Computed values

Task: estimate the r²SCAN with semicore states result for a Zn atom (bonded to 4 O at 1.92 to 2.06 Å) in a-InGaZnO4 obtained at a quenching rate of 3 K ps⁻¹ (no defects, quench #5) (remark: such values missed their lab check; a learned potential made the glass).
Answer: ⁶⁷Zn NQCC (C_Q) 25.2 MHz